DFT results

| compound | symmetry | theory | volume per atom [Å3/atom] |
|---|---|---|---|
| SrOs2O6 | No. 162 | MACE-MPA-0+D3(BJ) (machine-learned potential) | 14.3 |